Calculated properties

Task: estimate the r2SCAN+rVV10 result for ZrSnF6 (space group Cmme).
Answer: density ρ 4.88 g/cm3, ΔE vs. competing phases 7 meV atom⁻¹ and cohesive energy 5.31 eV per atom
In the lab, ZrSnF6 (phase not stated) shows a density of 4.21 g/cm³ (298 K).

Task: estimate the HSE06+D3 result for silver bismuth tetraiodide (AgBiI4) (space group P2/m, No. 10).
Answer: total magnetic moment per atom 0.00 μB per atom